At the rev-vdW-DF2 level, Al(C2H5)2F(ads) → Al(C2H5)2(ads) + F(ads) on RhAl(110) with mixed Al/Rh termination (remark: this method missed its lab check) shows a barrier height from the adsorbed reactant to the transition state of 0.87 eV and a saddle-point energy with respect to the gaseous reactant of -1.03 eV.
According to r²SCAN+rVV10//rev-vdW-DF2, dissociation of adsorbed CH3 into CH2* and H* on Al-terminated RuAl(100) (remark: the same calculation in rev-vdW-DF2 missed its lab check) has a barrier height from the adsorbed reactant to the transition state of 2.00 eV.